Calculated properties

r²SCAN+rVV10 predicts that a surface Cu atom (bonded to 9 Cu, and to C of the adsorbate; level with the adsorbate-free surface's top heavy atom; one of 3 alike) beside the adsorbed product of the step NMe2* → NMe* + CH3* (earlier: NMe2 is adsorbed alone) on pristine Cu(111) (at a coverage of 1.14/nm²) (remark: the product may have lower forms) has a Cu-Cu bond length (min) of 2.48 Å, a max. Cu-Cu bond distance of 2.55 Å and a Cu–C bond length to the adsorbate of 2.22 Å.